Calculated properties

rearranged bare-surface C54-TiSi2(001) with 30.6 F atoms per nm² adsorbed, simulation cell with a 1.57 nm² cross-section parallel to the surface / r2SCAN+rVV10 (remark: a rebuilt layer, which a real surface needn't reach) / E_vac − E_F 5.63 eV / shift in work function (ΔΦ) caused by the surface modification 1.12 eV
an adlayer of CO on Al-terminated Ni2Al3(10-11), 1.21 nm² cell / rev-vdW-DF2 (remark: a forced packing, past saturation) / work function Φ at 13.2 nm⁻² 5.29 eV / average Bader charge per adsorbate at a coverage of 13.2 nm⁻² -0.72 e
osmium monosilicide (OsSi) (#221), free-standing [110] nanowire (d = 0.48 nm), 6 atoms per unit cell, composition Os3Si3 / PBEsol on rescaled r2SCAN geometries (remark: this method missed its lab check on elements' work functions; partly reconstructed from the ideal cut; counted from a Fermi level inside its gap) / electron work function 4.60 eV
Ti (P63/mmc), free-standing 0.7 nm thick (0001) film, 3 atomic layers / PBEsol on rescaled r2SCAN geometries (remark: this method missed its lab check on elements' work functions) / electron work function 4.42 eV
adlayer of atomic Cu on Al/Cu-terminated η2-CuAl(001) (axes b < c < a), 1.23 nm² of surface per periodic cell / rev-vdW-DF2 / work function Φ at 23.5 nm⁻² 4.61 eV / average Bader charge per adsorbate at a coverage of 23.5 nm⁻² -0.21 e
Ru2 Si1 (#62), free-standing [100] nanowire (d = 0.61 nm), 12 atoms per unit cell, composition Ru8Si4 / PBEsol on rescaled r2SCAN geometries (remark: this method missed its lab check on elements' work functions) / electron work function 4.64 eV
adlayer of chd on Al/Ru-terminated RuAl(110), 1.01 nm² cell, chd: 1,3-cyclohexadiene / rev-vdW-DF2 / work function Φ at 1.0 nm⁻² 4.23 eV / average Bader charge per adsorbate at a coverage of 1.0 nm⁻² -0.46 e / work function Φ at 2.0 nm⁻² 3.78 eV / average Bader charge per adsorbate at a coverage of 2.0 nm⁻² -0.50 e / work function Φ at 3.0 nm⁻² 3.60 eV / average Bader charge per adsorbate at a coverage of 3.0 nm⁻² -0.69 e
initially clean Mo(211) after adsorption of 1.0 S atoms per nm², simulation cell with a 0.97 nm² cross-section parallel to the surface / RPBE//r2SCAN+rVV10 (remark: r2SCAN+rVV10 missed its lab check on level shifts; r2SCAN+rVV10's magnetism here may be an artefact) / E_vac − E_F 4.00 eV / shift in work function (ΔΦ) caused by the surface modification 0.07 eV
Pd2Al3 (P-3m1), free-standing 0.21 nm thick (11-20) film, 1 atomic layer / RPBE on rescaled r2SCAN geometries (remark: this method missed its lab check on elements' work functions) / electron work function 4.25 eV
Al3 Pt2 (#164), freestanding 0.63 nm (01-12) film, 9-layer slab / PBEsol on rescaled r2SCAN geometries (remark: this method missed its lab check on elements' work functions) / electron work function 4.52 eV
initially clean Au(100) after adsorption of 17.8 F atoms per nm², simulation cell with a 1.34 nm² cross-section parallel to the surface / rev-vdW-DF2//r2SCAN+rVV10 (remark: a rebuilt layer, which a real surface needn't reach; r2SCAN+rVV10 missed its lab check on level shifts) / E_vac − E_F 7.96 eV / shift in work function (ΔΦ) caused by the surface modification 2.65 eV
C2H4 overlayer on Rh(100), 1.16 nm² of surface per periodic cell / rev-vdW-DF2 / work function Φ at 0.9 nm⁻² 5.03 eV / average Bader charge per adsorbate at a coverage of 0.9 nm⁻² -0.09 e / work function Φ at 1.7 nm⁻² 4.78 eV / average Bader charge per adsorbate at a coverage of 1.7 nm⁻² -0.11 e / work function Φ at 2.6 nm⁻² 4.58 eV / average Bader charge per adsorbate at a coverage of 2.6 nm⁻² -0.13 e
platinum dialuminide (PtAl2) (#225), free-standing [110] nanowire (d = 1.05 nm), 21 atoms per unit cell, composition Al14Pt7 / r2SCAN (remark: this method missed its lab check on elements' work functions; partly reconstructed from the ideal cut) / electron work function 4.27 eV
W (Im-3m), free-standing 1.12 nm thick (110) film, 5 atomic layers, with 7 F atoms/nm² adsorbed in an ordered layer on the top face / PBEsol on rescaled r2SCAN geometries (remark: this method missed its lab check on elements' work functions) / WF (avg. of top and bottom faces) 5.02 eV
initially bare Nb(110), after adsorbing 13.0 F per nm², 0.92 nm² cell / r2SCAN+rVV10 (remark: this method missed its lab check on level shifts) / E_vac − E_F 5.04 eV / shift in work function (ΔΦ) caused by the surface modification 0.35 eV
Pt (Fm-3m), free-standing 0.68 nm thick (111) film, 3 atomic layers, with 7.5 H atoms/nm² adsorbed in an ordered layer on the top face / RPBE on rescaled PBEsol geometries (remark: this method missed its lab check on elements' work functions) / WF (avg. of top and bottom faces) 5.55 eV
initially bare ZrN(100), after adsorbing 19.1 H per nm², 0.84 nm² cell / r2SCAN+rVV10 (remark: a rebuilt layer, which a real surface needn't reach) / E_vac − E_F 3.38 eV / shift in work function (ΔΦ) caused by the surface modification 1.10 eV
Al3 Cu2 (#164), free-standing [10-10] nanowire (d = 0.99 nm), 38 atoms per unit cell, composition Al22Cu16 / r2SCAN (remark: this method missed its lab check on elements' work functions; magnetic here, unlike the bulk, perhaps spuriously) / electron work function 4.46 eV
Al1 Pt1 (#198), freestanding 3.9 nm (100) film, 32-atomic-layer slab, Al/Pt termination on both sides, each cut 0.92 Å above the adjacent Al/Pt layer / r2SCAN (remark: this method missed its lab check on elements' work functions) / electron work function 4.52 eV
θ-CuAl2(101), Al/Cu-terminated, covered by an atomic P adlayer, 1.41 nm² of surface per periodic cell / rev-vdW-DF2 (remark: the surface itself rearranges; at best metastable in rev-vdW-DF2; may be far too high, as forms that rebuild the surface were set aside) / work function Φ at 14.9 nm⁻² 4.99 eV / average Bader charge per adsorbate at a coverage of 14.9 nm⁻² -0.81 e
initially bare CoSi2(111), ending in a Si-Co-Si trilayer, after adsorbing 12.8 S per nm², 1.10 nm² cell / rev-vdW-DF2//r2SCAN+rVV10 (remark: a rebuilt layer, which a real surface needn't reach) / E_vac − E_F 5.56 eV / shift in work function (ΔΦ) caused by the surface modification 0.26 eV
hafnium(III) nitride (HfN) (#225), freestanding 0.9 nm (100) film, 4-layer slab / RPBE on rescaled r2SCAN geometries (remark: this method missed its lab check on elements' work functions) / electron work function 2.17 eV
initially clean Ru(10-10) after adsorption of 17.4 S atoms per nm², simulation cell with a 0.92 nm² cross-section parallel to the surface / RPBE//r2SCAN+rVV10 (remark: a rebuilt layer, which a real surface needn't reach; r2SCAN+rVV10 missed its lab check on level shifts; r2SCAN+rVV10's magnetism here may be an artefact) / E_vac − E_F 5.05 eV / shift in work function (ΔΦ) caused by the surface modification 0.48 eV
Ni2Si (Pnma), free-standing 0.64 nm diameter [100] nanowire, 15 atoms per repeat, as Ni10Si5 / RPBE on rescaled r2SCAN geometries (remark: this method missed its lab check on elements' work functions; partly reconstructed from the ideal cut) / electron work function 4.56 eV